compound  space group  theory  Sommerfeld coefficient [mJ/(mol K²)]
CaLa3H2 (calcium lanthanum hydride)  #166  PBEsol with the coupling to phonons  25.81
LuRh3B2 (lutetium rhodium boride)  #191  PBEsol with the coupling to phonons  8.47